Compound; Case; Method; Remark; log10 of the net rate per site in s⁻¹ at 150 °C, for this reaction in the absence of competing ones; log10 of the net rate per site in s⁻¹ at 250 °C, for this reaction in the absence of competing ones; log10 of the net rate per site in s⁻¹ at 350 °C, for this reaction in the absence of competing ones
clean ruthenium (0001) surface; "reaction Hf(MeCp)2Me(OMe) → C14H19HfO* + H* (by C-H scission; Hf(MeCp)2Me(OMe) = methoxo(methyl)bis(methylcyclopentadienyl)hafnium) at a full inhibitor layer of bis(dimethylamino)dimethylsilane (bound by SiMe2(NMe2)2 → SiC6H17N2* + ½ H2; 1.9 per nm²), less one molecule per cell,, 1.57 nm² cell, gas at 10 Pa"; transition-state theory on r²SCAN+rVV10; "not checked against measurements; assumes that the H is carried off; with estimated vibrations"; 4.1; 4.1; 3.8